Calculated properties

When orthorhombic Ti2Nb2SeS [Imma] (under +3.38% shear between [010] and [001]) is calculated with rVV10, the near-Fermi-level density of states (DOS, window half-width ≈ 0.4 eV) is 0.670 states/eV per atom, the E_strain is 1.830 meV atom⁻¹ and the shearing stress (τ) is 0.962 GPa. We ran r²SCAN on orthorhombic MgZnSnO4 [Imma] and found that its min. optical phonon freq. at Γ (imag. as negative) is 116.2 1/cm, its average κL at 300 K is 20.10 W/mK and its mean phonon thermal conductivity κph at 300 K, excluding phonon-isotope scattering is 20.75 W/mK. We ran SG4 on tetragonal BaZn4GeSi2 [P4/mmm] and found that its near-Fermi-level density of states (DOS, window half-width ≈ 0.2 eV) is 0.215 states/eV per atom. When orthorhombic HfNb3N4 [Pmmm] is calculated with LDA, the formation enthalpy is -1.62 eV atom⁻¹.